Simulation summary

| Compound | Symmetry | System | Functional | Remark | Result |
|---|---|---|---|---|---|
| SrAlGe | P-6m2 | neutral Sr vacancy, 24-atom cell, from the pure elements | SCAN | doubtful: it includes the strain energy of another functional's geometry | defect formation enthalpy ΔHf 2.56 eV |
| SnTiNa₄O₆ | C2 | - | GGA-PBEsol | doubtful | directionally averaged hole effective mass (harmonic mean) 3.266 m₀ |
| Ni₂CoFe₂ | I4/mmm | - | GGA-PBEsol | - | magnetic moment 1.50 μ_B/atom |
| GaInSSe | P6̄m2 | neutral sulfur vacancy defect (Vac_S), pure-element reservoirs, 32-atom supercell | rVV10 | - | defect formation enthalpy ΔHf 2.22 eV |
| Ga₃Ni₂(0001) | P3̄m1 | slab thickness = 9.9 Å | GGA-PBEsol | - | work function φ 4.42 eV |
| Hf2ZrS6 | - | neutral Zr vacancy in a sheet, 36-atom cell | HSEsol | - | ionization potential (IP) 6.97 eV |
| Al₄SbPAs₂ | Pm | neutral antisite arsenic on the phosphorus sublattice (As_P), pure-element reservoirs, 32-atom supercell | revPBE | doubtful: it includes the strain energy of another functional's geometry | defect formation enthalpy ΔHf 0.25 eV |
| Ga₄P₂SbAs | I4̄ | - | GGA-PBEsol | - | directionally averaged hole effective mass (harmonic mean) 0.122 m₀; Hill shear modulus 43.96 GPa; E_VRH 109.3 GPa; highest Γ-point phonon frequency of the simulation cell 356.7 1/cm; mixing energy relative to Ga₂PAs and Ga₂PSb in the I4̄2d structure 11.63 meV per atom; ν (Hill average) 0.243 |
| Bi₃La₄ | I4̄3d | - | GGA-PBE | doubtful | N(E) within ~0.4 eV of EF 1.030 states/eV per atom |
| CdLi₃ | Fm3̄m | - | r2SCAN+D3(BJ) | - | N(E) within ~0.2 eV of EF 0.411 states/eV per atom; Fermi velocity averaged over the Fermi surface 8.499 10⁵ m/s |
| ScGaO₃(1 0 0) | C2/m | slab thickness = 12.7 Å | HSE06 hybrid DFT | - | ionization potential (IP) 7.62 eV |
| Sr2Sb2BiP | Imma | - | LAK | doubtful: it includes the strain energy of another functional's geometry | mixing energy relative to SrSbP and SrSbBi in the P4/nmm structure 44.07 meV per atom |